Computed values

With HSE06-D3(BJ)//r2SCAN+rVV10, we obtain for the reaction Ru(PhEt)* + H2 → RuH(PhEt)* + H* (with that H on an atom that held the fragment) on amorphous WO3 with 4.1 OH per nm² (a model of tungsten's native oxide), carrying the product of Ru(PhEt)(Et-chd) → Ru(PhEt)* + Et-chd (1.46 nm² cell) (remark: not checked against measurements; a lower path may exist; its electronic state is in doubt; one patch of a glass that a learned potential made; the precursor's own reaction is doubtful) an activation barrier from the adsorbed state of 0.72 eV and a ΔE‡ relative to the separated reactants of 0.60 eV.
Calculations on the initial uptake of diethylzinc with no inhibitor on bare Mo(110) versus amorphous HfO2 with 6.7 OH per nm² (precursor at 10 Pa) with transition-state theory on r2SCAN+rVV10 (no better than guessing on published processes) (remark: this method missed its lab check on sticking probabilities; first steps on ideal surfaces, not a film's selectivity; one patch of a glass that a learned potential made; this approach missed its lab check on selectivity; uptake on Mo(110) may be too high) yield a log10 of the relative uptake rate on Mo(110) versus HfO2 at 150 °C of 0.2, a log10 of the relative uptake rate on Mo(110) versus HfO2 at 250 °C of 0.8 and a log10 of the relative uptake rate on Mo(110) versus HfO2 at 350 °C of 1.5.
With rev-vdW-DF2//r2SCAN+rVV10, we obtain for the reaction HfCpCl3 → Hf(C5H5)Cl2* + Cl* (HfCpCl3 = trichloro(cyclopentadienyl)hafnium) on clean cobalt (0001) surface (0.84 nm² supercell) (remark: r2SCAN+rVV10 missed its lab check on barriers) an activation barrier from the adsorbed state of 0.03 eV and a ΔE‡ relative to the separated reactants of -1.71 eV.
With transition-state theory on rev-vdW-DF2//r2SCAN+rVV10, we obtain for MoO2Cl2 adsorbed on a full inhibitor layer of 1,2-ethanedithiol (bound by ethanedithiol → C2H5S2* + ½ H2; 3.4 per nm²), less one molecule per cell, on TiN(100) (clean surface) (1.78 nm² supercell) (remark: not checked against measurements; the reference layer relaxed to a lower form; with estimated vibrations) an activation energy for molecular desorption from the Arrhenius equation at 400 °C of 2.49 eV, a log10 of the molecular desorption rate constant in s⁻¹ at 250 °C of -4.9, a log10 of the molecular desorption rate constant in s⁻¹ at 400 °C of 0.5 and a log10 of the molecular desorption rate constant in s⁻¹ at 550 °C of 3.9.